First-principles data

| formula | symmetry | system | method | result |
|---|---|---|---|---|
| ordered Mg2CuSn0.5Ge0.5 | P-6m2 | - | DFT-PBEsol | electronic density of states near the Fermi level (within about 0.2 eV) 0.355 states/eV per atom; Hill shear modulus 17.34 GPa; Young's modulus E in the Hill approximation 47.45 GPa; elastic constant C11 94.73 GPa; elastic constant C12 76.26 GPa; elastic constant C13 34.63 GPa |
| YPt5 | F-43m | same cell size and shape as YAu5 | DFT-r2SCAN | electronic density of states near the Fermi level (within about 0.2 eV) 0.955 states/eV per atom |